{"compound": "tetragonal ZrNbPd14", "space_group": "P4/mmm", "method": "r2SCAN", "interband imaginary permittivity ε″ at 3 eV": 18, "interband imaginary permittivity ε″ at 5 eV": 6.2}
{"compound": "tetragonal Pd4Ag3Sb", "space_group": "I4/mmm", "method": "r2SCAN", "interband imaginary permittivity ε″ at 3 eV": 9.0, "interband imaginary permittivity ε″ at 5 eV": 5.5}
{"compound": "hexagonal TmCuPb", "space_group": "P63mc", "method": "r2SCAN", "interband imaginary permittivity ε″ at 0.5 eV": 2.8, "interband imaginary permittivity ε″ at 0.75 eV": 3.7, "interband imaginary permittivity ε″ at 1 eV": 18, "interband imaginary permittivity ε″ at 1.25 eV": 18, "interband imaginary permittivity ε″ at 1.5 eV": 15, "interband imaginary permittivity ε″ at 2 eV": 36}
{"compound": "cubic ZnSc5S8", "space_group": "F-43m", "method": "r2SCAN", "interband imaginary permittivity ε″ at 3 eV": 2.1, "interband imaginary permittivity ε″ at 5 eV": 6.3}
{"compound": "trigonal Sr3Ni2Cu2As4", "space_group": "P-3m1", "method": "r2SCAN", "interband imaginary permittivity ε″ at 3 eV": 8.9, "interband imaginary permittivity ε″ at 5 eV": 6.7}
{"compound": "ScMg3Rh3", "space_group": "Cmmm", "method": "r2SCAN", "interband imaginary permittivity ε″ at 0.5 eV": 40, "interband imaginary permittivity ε″ at 0.75 eV": 29, "interband imaginary permittivity ε″ at 1 eV": 16, "interband imaginary permittivity ε″ at 1.25 eV": 14, "interband imaginary permittivity ε″ at 1.5 eV": 20, "interband imaginary permittivity ε″ at 2 eV": 16}
{"compound": "cubic Laves phase ZrMo2", "method": "r2SCAN", "interband imaginary permittivity ε″ at 0.5 eV": 32, "interband imaginary permittivity ε″ at 0.75 eV": 25, "interband imaginary permittivity ε″ at 1 eV": 44, "interband imaginary permittivity ε″ at 1.25 eV": 45, "interband imaginary permittivity ε″ at 1.5 eV": 52, "interband imaginary permittivity ε″ at 2 eV": 40}
{"compound": "tetragonal SrAu2ZnIn", "space_group": "I-4m2", "method": "r2SCAN", "interband imaginary permittivity ε″ at 0.5 eV": 55, "interband imaginary permittivity ε″ at 0.75 eV": 30, "interband imaginary permittivity ε″ at 1 eV": 34, "interband imaginary permittivity ε″ at 1.25 eV": 22, "interband imaginary permittivity ε″ at 1.5 eV": 19, "interband imaginary permittivity ε″ at 2 eV": 15}